Calculated properties

At the DFT (r2SCAN) level, Cd₂Sn₂SeS₂Te (P4mm) shows a calculated bandgap energy of 0.00 eV.
According to MS0, a neutral vacant silicon site (Va_Si) (site 2 of 7) in Si₇C₄Ge₃ (P1) (periodic cell with 28 atoms) has a density of states within about 0.4 eV of the Fermi energy of 0.199 states/eV per atom.
At the hybrid DFT (HSE06) level, a neutral palladium antisite on the germanium site (Pd_Ge) in calcium palladium indium germanide (Ca₃PdIn₃Ge₂) (P31m) (27-atom supercell, elemental reference states) (remark: doubtful: it includes the strain energy of another functional's geometry) shows a defect formation energy of -0.56 eV.
According to HSE12, a (112̄0)-oriented surface of CuHfNS (R3̄m) (7.2-Å-thick slab) has a calculated bandgap energy of 2.31 eV.
According to hybrid DFT (HSE06), Ge substituting for Sb (site 2 of 3) in Ga5Al2P4Sb3 (Cm) (1 in 9) (remark: doubtful: it includes the strain energy of another functional's geometry) has a substitutional energy of 0.45 eV.
At the DFT (r2SCAN) level, a (100)-oriented surface of iron cobalt germanide (Fe₅Co₄Ge) (C2/m) (17.2-Å-thick slab) shows a ⟨dNN⟩ of 2.419 Å, a film thickness measured between the outermost atomic centers of 16.12 Å and a smallest interatomic separation of 2.370 Å.
At the DFT-PBEsol level, a (110)-oriented surface of manganese cobalt cadmium silicide (MnCoCdSi) (P4mm) (5.8-Å-thick slab) shows a ⟨dNN⟩ of 2.421 Å, a film thickness measured between the outermost atomic centers of 4.254 Å and a smallest interatomic separation of 2.206 Å.
At the hybrid DFT (HSE06) level, Hf₂Zr₂MoWIr₂ (P4̄m2) shows a calculated bandgap energy of 0.00 eV.
According to mBEEF, I substituting for S (site 4 of 4) in 8H-ZnS (P63mc) (3.12% I) (remark: doubtful: the moment doesn't fit the electron count, so bands are partly filled on this k-mesh) has a net magnetic moment of the simulation cell (spin only) of 0.778 μB and a max. atomic spin moment ms of 0.065 μB.
At the rSCAN level, Cs₂AsP₂ (C2/m) (remark: doubtful: it includes the strain energy of another functional's geometry) shows a mixing energy relative to Cs₂As₃ and Cs₂P₃ in the Fmmm structure of 18.23 meV/atom.
At the PET-OMat-S (machine-learned potential) level, intermetallic VIrGa (P6̄2m) shows a wavenumber of the lowest-lying optical phonon at the Brillouin zone centre (negative if imaginary) of 79.93 cm^-1.
At the MVS level, a ruthenium-for-lead substitution (Ru_Pb) (site 2 of 2) in lead oxide (Pb₃O₄) (Pbam) (1 in every 12 substituted) shows a calculated largest gap near EF of 0.713 eV and a calculated E_LUMO − E_HOMO of 0.713 eV. In experiments on undoped Pb3O4 (red lead, P42/mbc), the band gap is 2.14 eV.
At the DFT (r2SCAN) level, a (100)-oriented surface of intermetallic FeNi₅Ga₂ (I4/mmm) (9.2-Å-thick slab) shows a magnetic moment per atom of 0.65 Bohr magnetons per atom.
At the PBEsol+SOC level, Ta substituting for Pb in galena (PbS) (Fm-3m) (1 in 16) (remark: doubtful) shows a net magnetic moment of the simulation cell (spin only) of 0.236 μB, a max. atomic spin moment ms of 0.104 μB and a largest orbital moment magnitude on any atom of 0.060 μB.
According to r2SCAN+D3(BJ), 4Ha-TaSe₂ has an a of 3.447 Å and a unit-cell parameter c of 25.64 Å. As measured, it has a = 3.436 Å (4Ha).
At the DFT (r2SCAN) level, a (112̄0)-oriented surface of nickel platinum oxide (NiPtO₃) (R3̄) (10.3-Å-thick slab) (remark: not the ground state; doubtful: the run may have ended in a false, metastable or unconverged electronic or spin state) shows a max. atomic spin moment ms of 1.617 μB.
At the TASK level, a (101)-oriented surface of intermetallic NiCu₄Al₅ (P4/mmm) (11.6-Å-thick slab) shows an E_vac − EF of 4.24 eV.
According to r2SCAN+SOC, D019 Ti₃In has a density of states within about 0.4 eV of the Fermi energy of 1.122 states/eV per atom.
According to PET-OMAD-S (machine-learned potential), a hafnium-for-calcium substitution (Hf_Ca) in intermetallic CaAg₂ (Imma) (1 in every 8 substituted) has a substitutional energy of 1.67 eV.
At the PET-MAD-S 1.6 (machine-learned potential) level, a (110)-oriented surface of intermetallic ZrAu₂Ga (Fm3̄m) (4.6-Å-thick slab) shows a specific surface energy of 1.07 J m-2.
At the HISS+SOC level, the (110) surface of Ta3Cr (P4/mmm) (4.5 Å film) (remark: doubtful) shows a density of states within about 0.2 eV of the Fermi energy of 0.911 states/eV per atom.
At the PET-OMat-S (machine-learned potential) level, intermetallic NbIrIn (P6̄2m) shows a wavenumber of the lowest-lying optical phonon at the Brillouin zone centre (negative if imaginary) of 67.34 cm^-1.
At the DFT (r2SCAN) level, Y₃Ge₂Si₂ (P1̄) shows an a of 4.137 Å, a cell length b of 5.714 Å, a unit-cell parameter c of 7.361 Å, a crystallographic density Dx of 5.236 g cm⁻³, a ⟨dNN⟩ of 2.646 Å and a mean bond length at the Ge site for 9-fold coordination of 2.975 Å.
According to PET-OMat-S (machine-learned potential), a (110)-oriented surface of intermetallic Sc₂FeAg (P4/mmm) (6.6-Å-thick slab) has a specific surface energy of 1.32 J m-2.